DFT results

According to PBEsol, the Co2Ag (10-11) surface (#164) (slab thickness = 8.9 Å) has a magnetic moment of 1.1 Bohr magnetons per atom.

At the HSE06 level, neutral antisite ruthenium on the yttrium sublattice (Ru_{Y}) in YRuPO (#129) (calculated in a cell of 32 atoms) (remark: doubtful: the run may have ended in a false, metastable or unconverged electronic or spin state) shows an electronic DOS in a window of about ±0.4 eV centered on the Fermi energy of 0.208 states/eV per atom.

At the r2SCAN level, the BaCaZn (1 1 0) surface (#129) (slab thickness = 8.1 Å) shows an electronic DOS in a window of about ±0.2 eV centered on the Fermi energy of 1.005 states/eV per atom.

According to PBEsol, CoPt2Cu4 (P1) has an average volume per atom of 12 Å³ per atom.

According to HSE06, VCo2Si3 (#160) has an electronic DOS in a window of about ±0.4 eV centered on the Fermi energy of 0.299 states/eV per atom.

At the r2SCAN level, Ti3NTe (#63) shows a unit-cell edge length a of 3.367 Å, a cell length b of 11.12 Å and a unit-cell edge length c of 8.027 Å.

According to r2SCAN, the (110) surface of TiTaFeCo (F-43m) (6.3 Å film) (remark: doubtful) has an average nearest-neighbor distance of 2.527 Å, a distance between the top and bottom atomic planes of the slab of 4.412 Å and a minimum distance between any two atoms of 2.441 Å.

At the PBEsol level, La3Ga6Si5Ge (R3) shows a computed band gap of 0.0 eV.

According to PBEsol, O substituting for B in Hf4BC3 (Pm-3m) (1 in 4) has a substitution energy of -5.6 eV.

At the LDA level, AgSeO3 (#11) shows a computed band gap of 0.0 eV.

According to PET-OMat-S (machine-learned potential), InGa4Bi (#191) (remark: doubtful: it relaxed to a cell whose proportions differ from the given one's by over 8%) has a Hill shear modulus of 10.34 GPa, an E_VRH of 28.92 GPa, an elastic stiffness constant C11 of 77.17 GPa, an elastic stiffness constant C12 of 63.62 GPa, an elastic stiffness constant C13 of 20.89 GPa and an elastic stiffness constant C33 of 74.17 GPa.

According to HSE06, the Cu2ZnBr4 (1 0 1) surface (#121) (slab thickness = 5.0 Å) has a computed smallest valence-to-conduction band gap at the same k-point of 3.625 eV.